First-principles data

| Formula | Space group | Case | Method | Result |
|---|---|---|---|---|
| Y6Ge3Se2Te | C2/m | neutral Se vacancy, 36-atom cell | HSE | mean density of states in a window of roughly ±0.4 eV centred on E_F 0.186 states/eV per atom |
| CdIn2O4 | No. 141 | Co substitutional on Cd, 1 in every 4 substituted | r²SCAN+rVV10 | net magnetic moment of the simulation cell (spin only) 3.02 μ_B; maximum local spin moment 2.597 μ_B |
| Ru2PtAl3 | - | (101) film, about 11 Å thick ({310} on the underlying cubic axes), with Cu for the outermost Al | GGA-PBEsol | mean density of states in a window of roughly ±0.2 eV centred on E_F 0.709 states/eV per atom |
| Zr3FeCu | C2/m | (100) surface, 7.8 Å film | GGA-PBEsol | surface energy per unit area 1.87 J m⁻² |